DFT results

Compound & Symmetry & Theory & Remark & Energy of mixing from SrBi2O4 and CaBi2O4 in the C2/m structure [meV/atom] \\
\hline
SrCaBi4O8 & Cm & DFT-LDA & doubtful: it includes the strain energy of another functional's geometry & 3.587 \\